Calculated properties

Compound, Space group, System, Method, Ionization potential [eV]
LiCuGa2O4, P-3m1, (01-12) surface, r²SCAN, 4.54
ZnSeO3 (zinc selenite), Pnma, (001) surface plane, r2SCAN+rVV10, 6.87
SnMgPb2Ca2Te6, C2/m, (131) surface plane, r2SCAN+rVV10, 4.58
AlVO4 (aluminium vanadate), Cmcm, (011) surface plane, r2SCAN+rVV10, 8.21